DFT results

Calculations on ZrNiGe in P4/nmm with r²SCAN yield a unit cell dimension a of 3.840 Å, a unit-cell parameter c of 6.422 Å, a mass density of 7.805 g cm⁻³, a mean nearest-neighbour distance of 2.556 Å and a minimum atomic pair distance r_min of 2.449 Å.

With HSE06+D3(BJ), we obtain for a sheet of In3GaTeSe3 in Pm (1 layer) (remark: doubtful) an EA of 3.73 eV.